Calculated properties

crystal & space group & system & theory & remark & result \\
\hline
CNZr₂(110) slab & #123 & thickness t = 11.5 Å & DFT-r2SCAN & - & density of states at the Fermi level 0.206 states/eV per atom \\
GeSiW(110) slab & #107 & thickness t = 4.6 Å & DFT-PBE & doubtful: it includes the strain energy of another functional's geometry & surface energy 1.84 J/m2 \\